Q: What does DFT-HSE06 give for Na2Li2MgZnTe4 (Cm)?
A: The volumetric mass density is 4.010 g cm⁻³, the average nearest-neighbour interatomic distance is 2.797 Å, the unit-cell edge length a is 17.21 Å, the lattice parameter b is 4.533 Å, the lattice parameter c is 7.870 Å and the ∠(a, c) of the conventional cell is 117.1 degrees.

Q: What does MACE-MPA-0 (machine-learned potential) give for Ta2Cr (001) (I4/mmm) (19.3 Å thick layer)?
A: The surface formation energy is 2.62 J m⁻².

Q: What does v2-sregTM give for Y8CSe3S4 (R-3m)?
A: The DOS within ~0.4 eV of E_F is 0.349 states/eV per atom.

Q: What does DFT-HSE06 give for Pd6CuAl2 (001) (Fmmm) (12.1 Å thick layer)?
A: The electron work function is 4.68 eV.

Q: What does DFT-r2SCAN give for substitutional Ga on the As site in BaTaRuAs2 (I-4m2) (1/10 substitution)?
A: The unit-cell edge length a is 3.968 Å, the lattice parameter c is 14.21 Å, the average nearest-neighbor distance at the 4-coordinate dopant site is 2.600 Å and the ΔV_atom/V_atom is -0.043 %.

Q: What does DFT-PBEsol give for NbRhSb (110) (F-43m) (10.9 Å thick layer)?
A: The electron work function is 4.33 eV.

Task: estimate the r2SCAN0 result for substitutional Hf on the vanadium site in ZrVO4F (C2/m) (1/4 substitution).
Answer: calculated widest band gap in the vicinity of the Fermi level 3.646 eV, calculated HOMO-LUMO gap 3.646 eV, total magnetic moment per cell 1 μ_B and maximum local spin moment 0.446 μ_B

Q: What does DFT-PBEsol give for Fe substituting for Rh (4-fold site) in YRh6Si4 (P-6m2) (1 in 18)?
A: The DOS within ~0.4 eV of E_F is 0.435 states/eV per atom.

Task: estimate the HISS result for NiAuSn3 (P21/c).
Answer: DOS within ~0.4 eV of E_F 0.341 states/eV per atom

Task: estimate the DFT-r2SCAN result for Cd3Zn2SeTe4 (I-4m2).
Answer: calculated energy gap 1.21 eV

Q: What does optB88-vdW give for BaI4 (P-1)?
A: The calculated E_g (direct) is 1.611 eV.

Q: What does DFT-PBEsol give for InSbTe4 (C2/m)?
A: The formation energy per atom is -0.11 eV per atom.

Task: estimate the DFT-HSE06 result for a (110) slab of TiMo2 (thickness ≈ 11 Å, Al substituted for the outermost Ti).
Answer: DOS within ~0.2 eV of E_F 0.653 states/eV per atom

Task: estimate the MACE-MPA-0 (machine-learned potential) result for a neutral vacancy on the Se sublattice (4-fold site) in PbCdZn6Se8 (P-42m) (supercell size: 32 atoms, reference: pure elements).
Answer: formation energy 2.78 eV

Task: estimate the PBEsol+DMFT result for Y2FeRu3As2P2 (C2).
Answer: largest screened d-shell local moment in the paramagnetic phase 0.280 μ_B, maximum instantaneous local moment of a d shell 1.698 μ_B and quasiparticle mass enhancement factor m*/m_b 1.155

Q: What does r2SCAN+rVV10 give for substitutional Si on the S site in tungstenite (tungsten disulfide) (P6_3/mmc) (1/16 substitution) (remark: doubtful: the moment doesn't fit the electron count, so bands are partly filled on this k-mesh)?
A: The total magnetic moment per cell is 0.815 μ_B and the maximum local spin moment is 0.276 μ_B.

Task: estimate the DFT-r2SCAN result for the (110) surface of Ru2Rh2NiAl5 (P4mm) (8.4 Å film).
Answer: average nearest-neighbour interatomic distance 2.507 Å, slab thickness between the outermost nuclei 6.362 Å and closest atom–atom distance 2.382 Å

Q: What does CHGNet 0.3.0 (machine-learned potential) give for Sc2InN3 (010) (C2/c) (9.6 Å thick layer)?
A: The surface formation energy is 0.95 J m⁻².

Q: What does DFT-PBEsol give for MgZnHf2N4 (C2) (remark: doubtful: it relaxed to a cell whose proportions differ from the given one's by over 8%)?
A: The median photon energy of the optical transitions is 6.029 eV and the formation energy referenced to the I-42d phases of ZnHfN2 and MgHfN2 is 1.496 meV atom⁻¹.

Q: What does r2SCAN+D3(BJ) give for BiSbSe3 (Pmn2_1)?
A: The unit-cell edge length a is 4.048 Å, the lattice parameter b is 12.05 Å and the lattice parameter c is 11.53 Å.

Task: estimate the DFT-r2SCAN result for La3GaB (C2/m).
Answer: DOS within ~0.4 eV of E_F 0.750 states/eV per atom

Task: estimate the PET-OMat-S (machine-learned potential) result for a neutral Al-on-Cu antisite in TaCu2Al (P4/mmm) (32-atom cell, from the pure elements).
Answer: formation energy 0.19 eV

Q: What does DFT-r2SCAN give for HfTi2O (Cmmm)?
A: The formation energy per atom is -1.56 eV per atom.

Task: estimate the WC result for substitutional Ta on the Al site in rhombohedral lanthanum aluminate (1/8 substitution) (remark: doubtful: it includes the strain energy of another functional's geometry).
Answer: substitutional energy 4.33 eV

Q: What does DFT-HSE06 give for Ti7VC4 (R3m)?
A: The formation energy per atom is -0.76 eV per atom.

Q: What does DFT-r2SCAN give for SrGeF6 (strontium hexafluorogermanate) (Fm-3m)?
A: The formation energy per atom is -3.30 eV per atom.

Q: What does rev-vdW-DF2 give for TaGaOCl4 (P1)?
A: The unit-cell edge length a is 3.879 Å, the lattice parameter b is 6.427 Å, the lattice parameter c is 7.068 Å, the volumetric mass density is 4.228 g cm⁻³, the average nearest-neighbour interatomic distance is 2.340 Å and the mean nearest-neighbor distance d_NN(Cl) is 2.396 Å.

Task: estimate the HSEsol result for TaAlSi (P3_212).
Answer: calculated energy gap 0.00 eV

Task: estimate the rVV10 result for a 2D sheet of V2Sn2S5Se3 (Cm) (thickness 1 layer).
Answer: DOS within ~0.2 eV of E_F 0.451 states/eV per atom, spin polarization ratio near the Fermi energy 54.09 % and maximum local spin moment 1.127 μ_B

Q: What does WC give for Au2Ag3 (010) (Immm) (8.2 Å thick layer) (remark: doubtful: it includes the strain energy of another functional's geometry)?
A: The surface formation energy is 1.14 J m⁻².

Q: What does DFT-PBEsol give for substitutional Zn on the Cd site in hexagonal cadmium selenide (doped with 6.25% zinc)?
A: The calculated widest band gap in the vicinity of the Fermi level is 0.565 eV and the calculated HOMO-LUMO gap is 0.565 eV.
As measured, undoped CdSe (P63mc) has a band gap of 1.8 eV (295 K).

Task: estimate the DFT-PBEsol result for Y2Cr3Al (R-3m).
Answer: unit-cell edge length a 5.066 Å, lattice parameter c 13.62 Å, volumetric mass density 5.939 g cm⁻³, average nearest-neighbour interatomic distance 2.713 Å and mean nearest-neighbour (NN) distance of chromium for a coordination number of 12 2.842 Å